Computed values

1. corundum (alumina), Cl_O-Zr_Al, charge 0, spin 1, about C1 symmetry, nucleus: O with 3 Al at 1.78 to 1.92 Å and 1 Zr at 2.11 Å, 2.11 Å from the atom with the most spin: HSE (remark: the ground state is unsure) isotropic ¹⁷O hyperfine coupling a -1.22 MHz, axial ¹⁷O hyperfine coupling b (A∥ = a + 2b) 2.52 MHz, net spin on the atom (in its Voronoi cell) 0.105 electrons, net p spin on the atom (in its PAW sphere) 0.026 electrons
2. m-hafnium oxide, Y_Hf-Cu_i, charge +1, spin 1/2, about C1 symmetry, nucleus: O with 1 Cu at 1.92 Å and 3 Hf at 2.14 to 2.21 Å, 1.92 Å from the atom with the most spin: PBEsol on HSE06 geometries isotropic ¹⁷O hyperfine coupling a -34.5 MHz, axial ¹⁷O hyperfine coupling b (A∥ = a + 2b) -18.8 MHz, quadrupole coupling eQVzz/h of ¹⁷O -3.58 MHz, net spin on the atom (in its Voronoi cell) 0.113 electrons
3. monoclinic zirconia (P21/c), Al_Zr-Si_Zr, charge 0, spin 1/2, about C1 symmetry, nucleus: O with 1 O at 2.12 Å and 3 Zr at 2.16 to 2.22 Å, with the most spin: HSE (remark: a lower, rearranged state exists) isotropic ¹⁷O hyperfine coupling a -83.6 MHz, axial ¹⁷O hyperfine coupling b (A∥ = a + 2b) -91.8 MHz, quadrupole coupling eQVzz/h of ¹⁷O -8.23 MHz, field-gradient asymmetry η 0.10, net spin on the atom (in its Voronoi cell) 0.571 electrons, net s spin on the atom (in its PAW sphere) 0.014 electrons